First-principles data

ilmenite-type ZnGeO3 (space group R-3); HSE06; calculated band gap: 4.44 eV
Rh2WO6 (space group I4/m); r2SCAN; calculated band gap: 1.12 eV
vaterite-type ErBO3 (space group C2/c, monoclinic); HSE06 (remark: 4f levels left out); calculated band gap: 7.44 eV
Au2V4C2N (space group P-3m1, trigonal); r2SCAN; calculated band gap: 0.00 eV
Ag2SnBr4 (space group I4/mmm); HSE06; calculated band gap: 1.25 eV
Cs2LiAlAsP (space group P-1); HSE06; calculated band gap: 2.26 eV
TlTaF6 (space group Pa-3); HSE06; calculated band gap: 6.75 eV
Ir8K24O33 (space group Amm2, orthorhombic); r2SCAN; calculated band gap: 0.34 eV
V5Ag8Na2Rb3Cs2O20 (space group I222, orthorhombic); r2SCAN+rVV10; calculated band gap: 1.94 eV
α-quartz BeF2; r2SCAN+rVV10; calculated band gap: 9.46 eV
Sc12Co4IrSn (space group Immm); r2SCAN; calculated band gap: 0.00 eV
Nb8SnCa7F48 (space group Cm, monoclinic); r2SCANh; calculated band gap: 1.52 eV
KSbO2 (space group C2/c, monoclinic); r2SCAN; calculated band gap: 2.27 eV
Cs2WO3F4 (space group Cmc21, orthorhombic); DD-r2SCANH with spin-orbit coupling; calculated band gap: 7.59 eV
pyrochlore Pt2Bi2O7; r2SCAN; calculated band gap: 1.03 eV
Sn2GeS3 (space group Pnma, orthorhombic); HSE06; calculated band gap: 1.14 eV